Computed values

According to DFT (PBEsol), TiN [I4/mmm, no. 139] ((001) biaxial strain, ε_∥ = -1%) has a DOS within ~0.4 eV of E_F of 0.384 states/eV per atom.
According to rSCAN, BaReO3 [P63/mmc] has a DOS within ~0.4 eV of E_F of 0.460 states/eV per atom.
At the SCAN level, C on the N site (next to 3 Ta and 3 W) in TiTaWN3 [P3m1, no. 156] (on 1 of 12 sublattice sites) shows a DOS within ~0.4 eV of E_F of 0.288 states/eV per atom.
At the DFT-LDA level, Cu2Sb-type MnAlGe shows a DOS within ~0.4 eV of E_F of 0.570 states/eV per atom, a spin polarization ratio near the Fermi energy of -41.35 % and a highest spin moment of any atom of 1.675 μ_B. Experimentally, it has an ordered moment of 1.7 μB (Cu2Sb type, for Mn, M(I) site).
According to PW91, a free-standing 2D crystal of HfSnS2Se2 (remark: doubtful) has a DOS within ~0.4 eV of E_F of 0.144 states/eV per atom.
According to r2SCAN meta-GGA, rock-salt InN [Fm-3m, no. 225] has a DOS within ~0.4 eV of E_F of 0.013 states/eV per atom.
According to DFT (PBEsol), Cl substituting for O in RuO2 [P42/mnm] (1 in 16) has a DOS within ~0.4 eV of E_F of 0.645 states/eV per atom.
At the DFT-LDA level, HfTaAlC [P-3m1, no. 164] shows a DOS within ~0.4 eV of E_F of 0.331 states/eV per atom.